First-principles data

Within GGA-PBE, a neutral Sc vacancy defect in ScInO3 (R32) (cell size N_atoms = 40) is found to have a mean outward shift of the defect site's first shell of neighbours of 0.227 Å and a largest shift of a host atom of 0.315 Å. Measurements on SiO2 (amorphous) find an ionisation energy of 9.4 eV. A (110)-oriented surface of SiO2 (C222_1) (film 4.3 angstroms in thickness) was studied in DFT-LDA, where its ionization potential equals 8.66 eV. Within r2SCAN+SOC, a neutral Si vacancy defect in alpha-ThSi2-type LaSi2 (cell size N_atoms = 30) is found to have a density of states within about 0.4 eV of the Fermi level of 0.407 states/eV per atom. Within HSE03, a (100)-oriented surface of Ga3PAs2 (Imm2) (film 5.9 angstroms in thickness) is found to have an electron affinity of 4.75 eV.